Formula, Symmetry, System, Theory, Remark, Result
amorphous In-Ga oxide (In:Ga = 1:5), -, "O atom (neighbours Ga at 1.88 Å (which has 4 O), Ga at 1.88 Å (4 O), Ga at 1.94 Å (4 O); 2.22 Å from the defect) at an O vacancy (charge +2; the missing O was bonded to 2 In and 2 Ga; nearest metals Ga at 1.7 Å, Ga at 2.2 Å, In at 2.5 Å, In at 2.9 Å and Ga at 3.1 Å), 1 eV broadening, energy scale calibrated to ZnO's measured peak", r2SCAN with a full core hole, such values missed their lab check; a learned potential made the glass; includes a lasting rearrangement of the glass, oxygen K-edge photoabsorption onset (defined by σ reaching 0.25 Mb) 533.18 eV; spectral centroid Ec of the oxygen K-edge absorption in the range 528 to 548 eV 538.65 eV; photon energy of the 1st of 2 absorption maxima at the oxygen K edge 535.0 eV; photon energy of O K-edge absorption peak 2 of 2 544.1 eV
ordered Hf₀.₅Zr₀.₅O₂, "Pc, #7", "complex of Y replacing Zr and H in an interstitial position, polar orthorhombic phase, Hf and Zr in alternate (001) planes, charge -1, spin 1/2, about C1 symmetry, nucleus: Zr with 7 O at 2.04 to 2.31 Å, 3.55 Å from the atom with the most spin", HSE, "hardly checked against measurements for such a metal; this charge is never the stable one; much of the isotropic part may be the PAW potential's error; the isotropic part is numerically unsure by about 3 MHz; the orbital term is left out, and may be large; the isotropic part lacks core polarization", isotropic hyperfine parameter a for zirconium-91 -10.5 MHz
"gallium dangling bond bonded to three N with Ge substituted for the gallium atom, near the interface of Si₃N₄ on the polar faces of Al₀.₂₅Ga₀.₇₅N", -, depth 0.6 Å in Al₀.₂₅Ga₀.₇₅N from interface 1 between metal-polar (0001) Al₀.₂₅Ga₀.₇₅N and Si₃N₄, HISS, one site in one model; the same calculation in HSE06 missed its lab check, Fermi level position above the Al₀.₂₅Ga₀.₇₅N VBM where the stable charge state changes between +2 and +1 1.85 eV; Fermi level position above the Al₀.₂₅Ga₀.₇₅N VBM where the stable charge state changes between +1 and 0 2.19 eV
RuO₄ on NH-precovered Ru(101̄5) (8.9 NH/nm²), -, surface cell area 1.35 nm², RPBE//rev-vdW-DF2, "the same calculation in rev-vdW-DF2 missed its lab check on clean surfaces; the layer rearranges into a higher form than its reference, and a lower one may exist; it may split as it lands", change in E_ads with respect to the pristine surface (positive = less strongly bound) 2.48 eV